Calculated properties

At the RPBE//rev-vdW-DF2 level, the reaction Ti(CH3)2Cp2* → Ti(CH3)Cp2* + CH3* on Si-terminated C54-TiSi2(111) precovered with 13.2 H per nm² (cell cross-section 1.82 nm^2) (remark: the layer has a lower arrangement that the search missed; the surface itself rearranges; counts from the reactant's rearranged layer; the top may be too high, as its layer is in a higher form than the reactant's; the search may have missed a lower arrangement of the layer; may include a further rebuilding of the surface; only an estimate, as no saddle converged) shows an energy of the transition state less that on the clean surface, both relative to the gas of 0.67 eV. At the r2SCAN+rVV10//rev-vdW-DF2 level, the reaction Ir(CH2CHCH2)3* + O* → Ir(CH2CHCH2)2(CH2CCH2)* + OH* on Ir(111) precovered with 7.4 O per nm² (1.61 nm² cell) (remark: the same calculation in rev-vdW-DF2 missed its lab check on clean surfaces' barriers; the barrier may be too low, as DFT didn't follow the whole path; it binds differently on the clean surface; the clean surface's cell may differ in width) shows an energy of the transition state less that on the clean surface, both relative to the gas of 0.04 eV. According to RPBE//rev-vdW-DF2, the elementary step SiH2Cl2* → SiHCl2* + H* on the Co/Si-terminated CoSi(100) surface precovered by 2.6 acac nm⁻² (1.56 nm² cell, acac: acetylacetonate) (remark: it binds differently on the clean surface; the clean surface's cell may differ in width) has an energy of the transition state less that on the clean surface, both relative to the gas of 1.67 eV. According to optB88-vdW//rev-vdW-DF2, the reaction CoCp(CO)2* → Co(cyclo[CCHCHCHCH])(CO)2* + H* on Si-terminated CoSi2(111) precovered with 5.4 CH3 per nm² (cell cross-section 1.49 nm^2) (remark: the same calculation in rev-vdW-DF2 missed its lab check on clean surfaces' barriers; the surface itself rearranges; it binds differently on the clean surface) has an energy of the transition state less that on the clean surface, both relative to the gas of -0.03 eV. According to RPBE//rev-vdW-DF2, the reaction AlH(CH3)2* → AlH(CH3)* + CH3* on Al/Rh-terminated RhAl(110) precovered with 3.0 CH2CHCH2 per nm² (1.01 nm² cell) (remark: the saddle has no imaginary mode on a rigid slab; the clean surface's value is doubtful) has an energy of the transition state less that on the clean surface, both relative to the gas of 1.21 eV. According to RPBE//rev-vdW-DF2, the reaction SiH3CH3* → CH3* + SiH3* on Ni/Si-terminated NiSi(111) precovered with 1.9 dmap per nm² (1.54 nm² cell, dmap: 1-dimethylamino-2-propoxide) (remark: the layer has a lower arrangement that the search missed; a lower path, on which other bonds change too, may exist; the clean surface was searched harder than the layer; the clean surface's cell may differ in width) has an energy of the transition state less that on the clean surface, both relative to the gas of 1.19 eV. According to rev-vdW-DF2, the reaction Rh(EtCp)(cod)* → Rh(EtCp)* + cod* on Rh(211) precovered with 1.1 (EtCp) per nm² (1.78 nm² cell, cod: 1,5-cyclooctadiene) (remark: this method missed its lab check on clean surfaces' barriers; the clean surface was searched harder than the layer; DFT didn't follow the whole path; the clean surface's value is doubtful) has an energy of the transition state less that on the clean surface, both relative to the gas of 0.33 eV. At the RPBE//rev-vdW-DF2 level, the reaction CH3CH2I* → CH2CH2I* + H* on Mo(110) precovered with 5.3 Br per nm² (1.12 nm² cell) (remark: the layer rearranges into a higher form than its reference, and a lower one may exist; the clean surface's value is doubtful; the saddle is mainly another motion than the bond's breaking; further bonds break past the saddle; the top lies below the separated reactants or products) shows an energy of the transition state less that on the clean surface, both relative to the gas of 0.99 eV. According to r2SCAN+rVV10//rev-vdW-DF2, the splitting of surface-bound SiHCl3 into adsorbed SiCl3 and one hydrogen adatom on the silicon-terminated (112) face of tetragonal WSi2 precovered with 8.0 chlorine atoms per square nanometer (cell cross-section 1.24 nm^2) (remark: the same calculation in rev-vdW-DF2 missed its lab check on clean surfaces' barriers; the surface itself rearranges; counts from the reactant's rearranged layer; the top may be too high, as its layer is in a higher form than the reactant's; may include a further rebuilding of the surface; it binds differently on the clean surface) has an energy of the transition state less that on the clean surface, both relative to the gas of 2.42 eV. At the RPBE//rev-vdW-DF2 level, Cl loss from adsorbed Al(CH3)2Cl to give Al(CH3)2* and Cl* on the Al/Co termination of CoAl(110) after preadsorption of 6.6 CH3/nm² (cell cross-section 0.91 nm^2) (remark: the barrier may be too high, as the path starts above the reactants' lowest state; the saddle has no imaginary mode on a rigid slab; the layer rearranges into a higher form than its reference, and a lower one may exist; the clean surface's value is doubtful) shows an energy of the transition state less that on the clean surface, both relative to the gas of 2.58 eV. According to r2SCAN+rVV10//rev-vdW-DF2, the surface reaction NbCl5_ad → NbCl4_ad + Cl_ad on Si-terminated NbSi2(10-12) in the presence of 16.9 coadsorbed Nb per nm² (cell cross-section 1.53 nm^2) (remark: the same calculation in rev-vdW-DF2 missed its lab check on clean surfaces' barriers; the surface itself rearranges; counts from the reactant's rearranged layer; the top may be too high, as its layer is in a higher form than the reactant's; the layer is metastable; only an estimate, as no saddle converged; the clean surface's value is doubtful; the top lies below the separated reactants or products) has an energy of the transition state less that on the clean surface, both relative to the gas of -4.75 eV. According to r2SCAN+rVV10//rev-vdW-DF2, the reaction TiCpCl3* → TiCl3* + (Cp)* on Al-terminated Al3Ti(110) precovered with 17.1 Al per nm² (cell cross-section 1.4 nm^2) (remark: the same calculation in rev-vdW-DF2 missed its lab check on clean surfaces' barriers; the barrier may be too high, as the path starts above the reactants' lowest state; DFT didn't follow the whole path; the clean surface's value is doubtful; it binds differently on the clean surface) has an energy of the transition state less that on the clean surface, both relative to the gas of 1.06 eV. According to rev-vdW-DF2, O loss from adsorbed HCOOH to give CHOH* and O* on Ru(10-15) after preadsorption of 1.8 C5H5 per nm² (cell cross-section 1.69 nm^2) (remark: this method missed its lab check on clean surfaces' barriers; the clean surface was searched harder than the layer; the clean surface's cell may differ in width) has an energy of the transition state less that on the clean surface, both relative to the gas of 0.12 eV. At the RPBE//rev-vdW-DF2 level, the reaction Ni(CH2CHCH2)(Cp)* → Ni(Cp)* + CH2CHCH2* on Ni-terminated δ-Ni2Si(100) (axes b < a < c) precovered with 2.9 N(CH3)2 per nm² (cell cross-section 1.05 nm^2) (remark: the surface itself rearranges; the layer rearranges into a higher form than its reference, and a lower one may exist; it binds differently on the clean surface; the clean surface's value is doubtful) shows an energy of the transition state less that on the clean surface, both relative to the gas of 3.44 eV. According to RPBE//rev-vdW-DF2, the reaction Si2H6* → SiH3SiH2* + H* on Si-terminated IrSi(011) (axes b < a < c) precovered with 4.4 PF3 per nm² (1.57 nm² cell) (remark: the saddle has no imaginary mode on a rigid slab; it binds differently on the clean surface; the top lies below the separated reactants or products) has an energy of the transition state less that on the clean surface, both relative to the gas of 0.30 eV. At the optB88-vdW//rev-vdW-DF2 level, the fragmentation of adsorbed MoBr4 into adsorbed MoBr3 and one bromine adatom on the Si-terminated (112) face of tetragonal MoSi2 with silicon predeposited at an areal density of 16.9 atoms/nm² (cell cross-section 1.24 nm^2) (remark: the same calculation in rev-vdW-DF2 missed its lab check on clean surfaces' barriers; the layer has a lower arrangement that the search missed; the saddle has no imaginary mode on a rigid slab; the surface itself rearranges; counts from the reactant's rearranged layer; the clean surface's value is doubtful) shows an energy of the transition state less that on the clean surface, both relative to the gas of -0.03 eV. According to r2SCAN+rVV10//rev-vdW-DF2, the elementary reaction Al(C2H5)3* → Al(C2H5)2* + C2H5* on the Al-terminated (001) surface of θ-phase CuAl2 with iodine preadsorbed at 6.2 atoms/nm² (cell cross-section 1.46 nm^2) (remark: the same calculation in rev-vdW-DF2 missed its lab check on clean surfaces' barriers; it binds differently on the clean surface) has an energy of the transition state less that on the clean surface, both relative to the gas of 1.68 eV. At the r2SCAN+rVV10//rev-vdW-DF2 level, the SiCl4* → SiCl3* + Cl* reaction on Ru-precovered (16.5 Ru/nm²) RuSi(110) of CsCl type with Ru/Si termination (cell cross-section 0.97 nm^2) (remark: the same calculation in rev-vdW-DF2 missed its lab check on clean surfaces' barriers; the program warned about an electronic state; the saddle is mainly another motion than the bond's breaking; it binds differently on the clean surface; DFT didn't follow the whole path; the clean surface's value is doubtful; further bonds break past the saddle) shows an energy of the transition state less that on the clean surface, both relative to the gas of -1.24 eV. At the optB88-vdW//rev-vdW-DF2 level, F elimination from adsorbed MoF6 to adsorbed MoF5 on Si-terminated Mo3Si(110) already carrying 14.8 F/nm² (cell cross-section 1.35 nm^2) (remark: the same calculation in rev-vdW-DF2 missed its lab check on clean surfaces' barriers; the layer has a lower arrangement that the search missed; the saddle has no imaginary mode on a rigid slab; the surface itself rearranges; the layer rearranges into a higher form than its reference, and a lower one may exist; may include a further rebuilding of the surface; it binds differently on the clean surface) shows an energy of the transition state less that on the clean surface, both relative to the gas of 1.22 eV. At the r2SCAN+rVV10//rev-vdW-DF2 level, the reaction SiCl4* → SiCl3* + Cl* on Si-terminated PtSi(011) (axes b < a < c) precovered with 3.8 PF3 per nm² (cell cross-section 1.58 nm^2) (remark: the same calculation in rev-vdW-DF2 missed its lab check on clean surfaces' barriers; the layer has a lower arrangement that the search missed; the barrier may be too high, as the path starts above the reactants' lowest state; the surface itself rearranges; the layer rearranges into a higher form than its reference, and a lower one may exist; it binds differently on the clean surface) shows an energy of the transition state less that on the clean surface, both relative to the gas of 0.68 eV. At the rev-vdW-DF2 level, the reaction Al(CH3)2Cl* → Al(CH3)Cl* + CH3* on Al-terminated γ-TiAl(110) precovered with 8.8 Cl per nm² (1.37 nm² cell) (remark: this method missed its lab check on clean surfaces' barriers; the layer has a lower arrangement that the search missed; the barrier may be far too high, as the path may not begin at the reactant's lowest pose; the saddle has no imaginary mode on a rigid slab; the surface itself rearranges; counts from the reactant's rearranged layer; the top may be too high, as its layer is in a higher form than the reactant's; the search may have missed a lower arrangement of the layer; may include a further rebuilding of the surface; the layer is metastable; the saddle is mainly another motion than the bond's breaking; it binds differently on the clean surface) shows an energy of the transition state less that on the clean surface, both relative to the gas of 2.56 eV. According to optB88-vdW//rev-vdW-DF2, the reaction Sc(MeCp)3* → Sc(MeCp)2* + (MeCp)* on Al/Sc-terminated Al3Sc(111) precovered with 6.9 CH3 per nm² (cell cross-section 2.03 nm^2) (remark: the same calculation in rev-vdW-DF2 missed its lab check on clean surfaces' barriers; only an estimate, as no saddle converged; it binds differently on the clean surface; the clean surface's value is doubtful) has an energy of the transition state less that on the clean surface, both relative to the gas of 2.05 eV. At the r2SCAN+rVV10//rev-vdW-DF2 level, the reaction Ru(C6H6)(chd)* → Ru(cyclo[CCHCHCHCHCH])(chd)* + H* on Al-terminated RuAl(100) precovered with 14.9 Al per nm² (1.61 nm² cell, chd: 1,3-cyclohexadiene) (remark: the same calculation in rev-vdW-DF2 missed its lab check on clean surfaces' barriers; the layer is metastable; it binds differently on the clean surface) shows an energy of the transition state less that on the clean surface, both relative to the gas of 0.04 eV.